r²SCAN ΔSCF on r²SCAN+rVV10 geometries run on hydroxylated (001) surface of anatase TiO2 with 4.7 terminal OH groups per nm², surface O atom (bonded to Ti, and to Ga of the adsorbate; accepting an H bond from O; 0.1 Å below the adsorbate-free surface's top heavy atom) beside the adsorbed product of the step O-H* + GaMe3 → O-GaMe2* + CH4, θ = 0.78 nm⁻² (remark: its lab check passed, but had no case like this; the real surface's full reconstruction is left out; the product may have lower forms) finished: O 1s BE (vs. E_vac of the adsorbate-free surface, one-point calibration to experiment) = 535.50 eV, oxygen 1s core-electron binding energy shift (ΔCEBE) from the same level in the substrate = -0.15 eV, O 1s CLS in the initial-state approximation, relative to the substrate peak = -0.51 eV, screening component of the substrate-referenced oxygen 1s binding-energy shift = 0.36 eV
r²SCAN on r²SCAN+rVV10 geometries run on bare W(110), C atom (bonded to 3 H and Si; one of 3 alike) of intact adsorbed trimethyl(pyrrolidino)silane, coverage 0.88 per nm² finished: Bader charge on C in the ground state = -0.80 e, Bader charge on core-ionised C, counting the hole's positive charge = -1.45 e, gain in QTAIM electron population of the adsorbate due to the core hole (exaggerates the charge transfer) = 0.38, spread of initial-state C 1s binding-energy shifts over like sites (maximum minus minimum) = 0.11 eV
r²SCAN ΔSCF on r²SCAN+rVV10 geometries run on clean (110) surface of molybdenum, C atom (bonded to H and 2 C, and to 2 Mo of the surface; one of 3 alike) of intact adsorbed MgCp2, θ = 0.89 nm⁻² (remark: its lab check passed, but had no case like this; partly dissociated, with a bond stretched by over 18%) finished: C 1s core-level binding energy relative to EF (calibrated against one experimental peak) = 284.11 eV
DFT (r2SCAN) run on monoclinic P21/c HfO2 co-doped with Y (3.12%) and V (3.12%) on the cation sublattice, stress-free, Hf30YVO64 SQS supercell, one configuration (remark: not checked against measurements) finished: min(apc, bpc, cpc) = 5.118 Å, median of the three pseudocubic lattice parameters = 5.170 Å, largest of the three pseudocubic cell lengths = 5.317 Å
hybrid DFT (HSE06) run on alpha-Al2O3 in R-3c, C on O's site next to interstitial Cu, in its lowest form at each charge (remark: the spin is unsure; not checked against measurements) finished: ε(+/0) − Ev = 3.59 eV, pressure coefficient of the (+1/0) transition level relative to the valence band maximum = 5 meV/GPa, shift per unit pressure of the (+1/0) trap depth measured from the conduction band edge, EC − ET = 46 meV/GPa
LAK on r²SCAN geometries run on amorphous oxide of In and Ga in the atomic ratio 1:2, In atom (bonded to 6 O; 3.69 Å from the defect) at interstitial H (charge -1; as H on metal; nearest metals Ga at 1.6 Å, In at 1.9 Å, Ga at 2.9 Å, Ga at 3.3 Å and In at 3.6 Å) (remark: such values missed their lab check, which had only other elements; a learned potential made the glass; usually not the lowest form at this charge) finished: indium-115 quadrupolar coupling C_Q = 100 MHz
rev-vdW-DF2 on r²SCAN+rVV10 geometries run on Y2Si2O7 with an amorphous structure, reaction Si-O + HF → Si-F + H-O of one molecule with one Si-O bond, for cleavage of an individual 1.57 Å Si–O bond chosen for a low-lying transition state, target Si bearing 4 O, departing O shared by 1 Si and 2 Y at 125° and 140° to that bond (remark: the same calculation in r2SCAN+rVV10 missed its lab check on reaction energies; a learned potential made the glass; other bonds change too; the search is unsure in glasses with a metal; the attacked bond doesn't fully break) finished: overall reaction energy from the free gas molecule and guest-free glass to the product (negative if downhill) = -0.15 eV
HSE06-D3(BJ)//r²SCAN+rVV10 run on a-SiO2 with an areal fluorine density of 4.1×10¹⁴ cm⁻², ligand transfer F* + SiCl3(CH3) → Cl* + SiFCl2(CH3), which hands Cl to a top Si atom (originally bonded to 3 O and 1 F), 1.45 nm² surface cell (remark: r2SCAN+rVV10 missed its lab check on barriers; one patch of a glass that a learned potential made; the surface is metastable, as it has a lower form) finished: Ea from the adsorbed state = 2.02 eV, energy of the transition state relative to the isolated reactants = 1.42 eV, Ea,rev (from the adsorbed products) = 1.65 eV, effective activation energy Ea,eff (largest uphill climb from any state to a later one, desorption included) = 2.02 eV